Crystal, Symmetry, Case, Method, Calculated bandgap [eV]
ordered Cs0.5Rb0.5VN2, No. 216, uniaxial strain ∥ [110]: +2%, HSE06, 1.25